First-principles data

Fe2PtNi (space group #47) was studied in LDA, where its density of states within about 0.2 eV of the Fermi level equals 0.756 states/eV per atom, its mean Fermi velocity equals 3.404 10⁵ m/s, its spin polarisation near the Fermi level equals -22.51 % and its largest spin moment on one atom equals 2.569 μB. orthorhombic NiGe (space group Pnma) (+2.4% uniaxial strain along [100]) was studied in PBEsol, where its density of states within about 0.2 eV of the Fermi level equals 0.306 states/eV per atom, its energy relative to the unstrained cell equals 3.337 meV/atom and its uniaxial stress, positive in tension equals 3.051 GPa. Within PBEsol, VSe2 (space group P-3m1) (remark: not the ground state) is found to have a density of states within about 0.2 eV of the Fermi level of 0.765 states/eV per atom, a mean Fermi velocity of 3.216 10⁵ m/s and a largest spin moment on one atom of 0.000 μB. SnPbO3 (space group #221) was studied in PBEsol (remark: doubtful), where its density of states within about 0.2 eV of the Fermi level equals 0.101 states/eV per atom.